Simulation summary

Formula  Symmetry  System  Method  Remark  Result
RhAl  Pm-3m  dissolved Zr, rich limits set by the pure elements or spontaneous vacancies, ignoring other compounds  r2SCAN  this method missed its lab check  equilibrium Ea for Al-vacancy-assisted diffusion from the ground-state site, Rh-rich 2.26 eV; equilibrium Ea for Al-vacancy-assisted diffusion from the ground-state site, Al-rich 4.04 eV
PtAl2  Fm-3m  V solute, chemical potentials bounded by the elemental phases or spontaneous vacancy formation, competing compounds not considered  optB86b-vdW on r²SCAN geometries  the same calculation in r2SCAN missed its lab check  equilibrium Ea for Al-vacancy-assisted diffusion from the ground-state site, Pt-rich 1.95 eV; equilibrium Ea for Al-vacancy-assisted diffusion from the ground-state site, Al-rich 3.28 eV
Ni2Al3  P-3m1  Re solute, chemical potentials bounded by the elemental phases or spontaneous vacancy formation, competing compounds not considered  PBEsol on r²SCAN geometries  the same calculation in r2SCAN missed its lab check; this route is in doubt  equilibrium Ea for Al-vacancy-assisted diffusion from the ground-state site, Ni-rich 3.15 eV; equilibrium Ea for Al-vacancy-assisted diffusion from the ground-state site, Al-rich 5.88 eV
NbAl3  I4/mmm  Zn solute, chemical potentials bounded by the elemental phases or spontaneous vacancy formation, competing compounds not considered  RPBE on r²SCAN geometries  the same calculation in r2SCAN missed its lab check  equilibrium Ea for Al-vacancy-assisted diffusion from the ground-state site, Nb-rich 2.60 eV; equilibrium Ea for Al-vacancy-assisted diffusion from the ground-state site, Al-rich 3.16 eV
ScAl  Pm-3m  Sn solute, chemical potentials bounded by the elemental phases or spontaneous vacancy formation, competing compounds not considered  RPBE on r²SCAN geometries  the same calculation in r2SCAN missed its lab check; this route is in doubt  equilibrium Ea for Al-vacancy-assisted diffusion from the ground-state site, Sc-rich 2.58 eV; equilibrium Ea for Al-vacancy-assisted diffusion from the ground-state site, Al-rich 3.45 eV
TiAl3  I4/mmm  Cd solute, chemical potentials bounded by the elemental phases or spontaneous vacancy formation, competing compounds not considered  optB86b-vdW on r²SCAN geometries  the same calculation in r2SCAN missed its lab check; this route is in doubt  equilibrium Ea for Al-vacancy-assisted diffusion from the ground-state site, Ti-rich 2.52 eV; equilibrium Ea for Al-vacancy-assisted diffusion from the ground-state site, Al-rich 3.06 eV
NiAl  Pm-3m  dissolved La, rich limits set by the pure elements or spontaneous vacancies, ignoring other compounds  r2SCAN  this method missed its lab check; this route is in doubt  equilibrium Ea for Al-vacancy-assisted diffusion from the ground-state site, Ni-rich 2.24 eV; equilibrium Ea for Al-vacancy-assisted diffusion from the ground-state site, Al-rich 3.29 eV